Formula  Symmetry  Case  Theory  Remark  Result  observed
cobalt diarsenide (CoAs₂)  Pnnm  -  HSE06 hybrid DFT  -  calculated electronic band gap 0.00 eV  CoAs2 (P21/c): band gap 0.35 eV (thermal gap, approximate)
Ca2GeN2  Cmce  -  r2SCAN meta-GGA  -  lightness in the CIE L*a*b* color space 51; colour parameter a* 1; colour coordinate b* -5; chroma in the CIE L*a*b* colour space 5  -
PaCsGeO₅  C2/c  -  r²SCAN shifted to the HSE06 gap+SOC  -  energy at which direct absorption first reaches 1 per micrometre 5.07 eV; calculated offset of the absorption onset above the band gap 0.33 eV; energy at which direct absorption first reaches 10 per micrometre 5.70 eV; absorption coefficient at 589 nm from direct transitions 0.00 per μm; ideal solar cell efficiency for a 0.5 μm thick absorber with direct absorption only 0.0 %  -
Cs2CdThO4  P2/m  -  r2SCAN meta-GGA  -  cell volume per atom 19.6 Å³/atom  -
Al₈IrSc₂  P4/mmm  -  r2SCAN meta-GGA  metallic, and in good metals electrons carry most of the heat  bulk/shear modulus ratio 1.42; longitudinal sound velocity 6.80 km s⁻¹; sound velocity vT (shear mode) 4.10 km s⁻¹; average sound velocity 4.53 km s⁻¹; Debye temperature θD 524 K; κph,min 1.3 W m-1 K-1  -
CuRu₅Y₆  Cmmm  Mössbauer hyperfine parameters of 99Ru  r2SCAN meta-GGA  -  average Mössbauer isomer shift (IS) referenced to ruthenium metal -0.16 mm/s  -
LaPt4Al3  R-3m  -  r2SCAN meta-GGA  -  cell volume per atom 17.7 Å³/atom  -
Pt₃PdSi₂  Pmc2₁  -  r2SCAN meta-GGA  -  density of states at the Fermi level with spin-orbit coupling 0.16 per eV per atom  -